Computed values

Compound, Symmetry, System, Theory, Result, lab value
cubic strontium zirconium oxide, -, at 2.5 GPa, PBE, lattice constant a 4.151 Å; density 5.268 g/cm³; mean distance to the nearest neighbour 2.247 Å; shortest distance from O to its first shell of neighbours 2.075 Å; longest distance from O to its first shell of neighbours 2.075 Å; change in volume -1.577 %, "SrZrO3 (cubic perovskite, Pm-3m) at ambient pressure: a = 4.154 Å (high-temperature phase, stable above 1360 K); SrZrO3 (cubic, Pm-3m) at ambient pressure: density 5.48 g/cm³ (theoretical density)"
IrPtS2Te2, Cm, -, PBE+D3(BJ), volume 20 Å³ per atom, -
CdB4Si, "Pmmm, no. 47", -, r²SCAN, formation energy 0.6 eV per atom, -
PtPdCl8, Imm2, -, PBE, density of states within about 0.2 eV of the Fermi level 0.591 states/eV per atom, -
cubic calcium tin oxide, -, -, PBEsol, lowest optical phonon at the zone centre (negative if imaginary) -147.9 cm⁻¹, -
InSb, Cmcm, -, PET-MAD-S 1.6 (machine-learned potential), formation energy 0.0 eV per atom, "InSb (zincblende, F-43m): formation enthalpy -29.3 kJ/mol (298 K)"
Sb4Se3Te3, "Pmn2_1, no. 31", (010)-plane biaxial strain: +0.5%, PBE+D3(BJ), theoretical band gap 0.3 eV, unstrained Sb2Se1.5Te1.5 (alloy): optical gap 0.09 eV (optical properties)
Gd2CF2, P-3m1, -, PBEsol+U, net magnetic moment 2.8 μB per atom, -
AuCuSnBi, "P2/m, no. 10", uniaxial strain ∥ [010]: +0.8%, MACE-MPA-0 (machine-learned potential), "energy relative to the unstrained cell 0.195 meV/atom; uniaxial stress, positive in tension 0.343 GPa", -
yttrium orthoscandate, "P3m1, no. 156", -, PBE, lattice constant a 3.543 Å; lattice constant c 5.795 Å; density 4.794 g/cm³; mean distance to the nearest neighbour 2.172 Å; shortest distance from Sc to another atom 2.075 Å, "YScO3 (perovskite, Pnma): density 4.931 g/cm³ (from unit-cell volume)"
LiRhCuBi, F-43m, -, PET-OMAD-S (machine-learned potential), volume 16 Å³ per atom, -
SiGe2N4, P21/m, "+3% biaxial strain in the (010) plane, other dimensions held", PBEsol, mean electron effective mass 0.30 electron masses, -